Within DFT (r2SCAN), C at the asymmetric 61.9° grain boundary (1 -5 5)/(-7 -1 1) (Σ17) in fluorite CoSi2 (lowest arrangement found, 3.96 solute atoms per nm²) (remark: not checked against measurements; a lower structure may exist) is found to have a mean energy change per solute atom on segregation from its lowest-energy site in bulk CoSi2 (negative if trapped) of -1.22 eV.